With GFN1-xTB (tight binding), we obtain for Sn4Ge10SiC [Pm, No. 6] a maximum phonon frequency at Γ (simulation cell) of 441.2 cm^-1.

Calculations on Na3LiC2O6 [Cm, No. 8] with PBE yield a maximum phonon frequency at Γ (simulation cell) of 1445 cm^-1.

With SevenNet-0 (machine-learned potential), we obtain for Al4ZrTiO10 [Amm2] a maximum phonon frequency at Γ (simulation cell) of 837.1 cm^-1.

Calculations on MgZnO2 [P-4m2, No. 115] with PET-MAD-S 1.6 (machine-learned potential) yield a maximum phonon frequency at Γ (simulation cell) of 554.1 cm^-1 and an energy of mixing ΔE_mix (reference states: ZnO and MgO, both in space group F-43m) of -6.073 meV atom⁻¹.

With r2SCAN, we obtain for Hg4Te3S [P-43m, No. 215] a maximum phonon frequency at Γ (simulation cell) of 210.9 cm^-1 and an energy of mixing ΔE_mix (reference states: HgTe and HgS, both in space group F-43m) of 23.27 meV atom⁻¹.

With MACE-MPA-0 (machine-learned potential), we obtain for YBi3Se4 [Pm-3m, No. 221] a maximum phonon frequency at Γ (simulation cell) of 104.8 cm^-1.

Calculations on magnesium hafnate [I4/mcm, No. 140] with SevenNet-0 (machine-learned potential) yield a maximum phonon frequency at Γ (simulation cell) of 901.6 cm^-1.

With MACE-MPA-0 (machine-learned potential), we obtain for Ag3InBi2O6 [C2/m] a maximum phonon frequency at Γ (simulation cell) of 498.8 cm^-1.

Calculations on Mg2TeSe [P-4m2, No. 115] with PBE yield a maximum phonon frequency at Γ (simulation cell) of 295.5 cm^-1 and an energy of mixing ΔE_mix (reference states: MgTe and MgSe, both in space group F-43m) of 19.06 meV atom⁻¹.

Calculations on In3AlGa2N6 [P31m, No. 157] with LDA yield a maximum phonon frequency at Γ (simulation cell) of 712.5 cm^-1 and an energy of mixing ΔE_mix (reference states: InAlN2 and InGaN2, both in space group P3m1) of -0.554 meV atom⁻¹.

With PBE+D3(BJ), we obtain for Cs2CdHgBr6 [Fm-3m] a maximum phonon frequency at Γ (simulation cell) of 172.4 cm^-1.

Calculations on Ba4SnPbO8 [Cmmm, No. 65] with LDA yield a maximum phonon frequency at Γ (simulation cell) of 704.6 cm^-1.

Calculations on Cd4SeS3 [P-43m, No. 215] with PET-OMat-S (machine-learned potential) yield a maximum phonon frequency at Γ (simulation cell) of 261.4 cm^-1 and an energy of mixing ΔE_mix (reference states: CdS and CdSe, both in space group F-43m) of 4.451 meV atom⁻¹.

With PBE+D3(BJ), we obtain for antiperovskite Sr3PbO a maximum phonon frequency at Γ (simulation cell) of 251.6 cm^-1.

Calculations on Zn3HgTe4 [P-43m, No. 215] with MACE-MPA-0 (machine-learned potential) yield a maximum phonon frequency at Γ (simulation cell) of 157.6 cm^-1 and an energy of mixing ΔE_mix (reference states: HgTe and ZnTe, both in space group F-43m) of 13.73 meV atom⁻¹.

With PBEsol, we obtain for Ca3AsSb [Pm-3m, No. 221] a maximum phonon frequency at Γ (simulation cell) of 328.3 cm^-1.

With PBEsol, we obtain for In3GaTe4 [I422, No. 97] a maximum phonon frequency at Γ (simulation cell) of 183.2 cm^-1.

With PBEsol, we obtain for In3GaP2Sb2 [Fmm2, No. 42] a maximum phonon frequency at Γ (simulation cell) of 302.1 cm^-1 and an energy of mixing ΔE_mix (reference states: In2PSb and Ga2PSb, both in space group P-4m2) of 5.81 meV atom⁻¹.

With MACE-MPA-0 (machine-learned potential), we obtain for Li2CS3 [C2/c, No. 15] (remark: doubtful: it relaxed to a cell whose proportions differ from the given one's by over 8%) a maximum phonon frequency at Γ (simulation cell) of 904.5 cm^-1.

Calculations on a sheet of Ga6TeSe2S3 with r2SCAN yield a maximum phonon frequency at Γ (simulation cell) of 331.4 cm^-1.

Calculations on La2YNbO7 [Ama2, No. 40] with SevenNet-0 (machine-learned potential) yield a maximum phonon frequency at Γ (simulation cell) of 779.4 cm^-1.

With PBEsol, we obtain for 3C-carborundum [F-43m, No. 216] a maximum phonon frequency at Γ (simulation cell) of 811.9 cm^-1 and a ΔH_mix from the Fd-3m end members Si and C of -247.8 meV atom⁻¹.

With PET-OMat-S (machine-learned potential), we obtain for AlGa3P4 [P-43m, No. 215] a maximum phonon frequency at Γ (simulation cell) of 417.9 cm^-1 and an energy of mixing ΔE_mix (reference states: AlP and GaP, both in space group F-43m) of 0.785 meV atom⁻¹.

Calculations on La2Y2Sc3AlO12 [P-4, No. 81] with MACE-MPA-0 (machine-learned potential) yield a maximum phonon frequency at Γ (simulation cell) of 797.7 cm^-1.

With AM05, we obtain for ZnCdAl4O8 [F-43m, No. 216] a maximum phonon frequency at Γ (simulation cell) of 810.0 cm^-1 and an energy of mixing ΔE_mix (reference states: CdAl2O4 and ZnAl2O4, both in space group Fd-3m) of 17.08 meV atom⁻¹.

With PBE, we obtain for AlInPAs [I212121, No. 24] a maximum phonon frequency at Γ (simulation cell) of 395.7 cm^-1 and an energy of mixing ΔE_mix (reference states: In2PAs and Al2PAs, both in space group P-4m2) of 2.383 meV atom⁻¹.

With r2SCAN, we obtain for LaBiPb2 [P4/mmm, No. 123] a maximum phonon frequency at Γ (simulation cell) of 111.1 cm^-1.

With LDA, we obtain for Cd2Sn2As3P [C2, No. 5] a maximum phonon frequency at Γ (simulation cell) of 318.6 cm^-1 and an energy of mixing ΔE_mix (reference states: CdSnAs2 and CdSnP2, both in space group I-42d) of 1.153 meV atom⁻¹.

With rigid-ion Morse (force field), we obtain for SnGeSi2O8 [Pm, No. 6] a maximum phonon frequency at Γ (simulation cell) of 968.7 cm^-1.

Calculations on InGaB2N4 [Pm, No. 6] with SevenNet-l3i5 (machine-learned potential) yield a maximum phonon frequency at Γ (simulation cell) of 1053 cm^-1.

With SevenNet-l3i5+D3(BJ) (machine-learned potential), we obtain for Hg4Mg3Zn3S4Te6 [Pm] a maximum phonon frequency at Γ (simulation cell) of 303.9 cm^-1 and an energy of mixing ΔE_mix (reference states: Hg2Zn3S2Te3 and Hg2Mg3S2Te3, both in space group Cm) of 4.246 meV atom⁻¹.

Calculations on SnSiO4 [Pmmm, No. 47] with MACE-MPA-0 (machine-learned potential) yield a maximum phonon frequency at Γ (simulation cell) of 875.4 cm^-1.